Calculations on substitutional Se next to substitutional Te (Se$_\text{Si}$–Te$_\text{Si}$) in Si (elemental silicon) (charge +1, spin 1/2, about C3v symmetry, nucleus: Si with 3 Si at 2.33 to 2.35 Å and 1 Te at 2.57 Å, 4.83 Å from the atom with the most spin, mean of 3 alike) with DD-PBE0 on HSE06 geometries (remark: probably depends on the cell's size; sensitive to the k-mesh; the isotropic part lacks core polarization) yield an A$_{iso}$(²⁹Si) of -2.19 MHz and a ²⁹Si dipolar hyperfine coupling T (A∥ = a$_{iso}$ + 2T) of -1.35 MHz.

With rev-vdW-DF2, we obtain for the band of the antisymmetric La-O stretch of O bonded to Hf and three La (mixed with the Hf-O stretch of OH bonded to Hf and two La; skeletal bend at La bonded to eight O; one mode per cell) at the reacting site after the step O-H* + HfCl4 → O-HfCl3* + HCl on hydroxylated hexagonal La2O3(0001), with 10.0 OH per nm² (1.2 nm² cell) (remark: one of several forms of this termination; the product may have lower forms) an average length of the stretching bonds of 2.490 Å.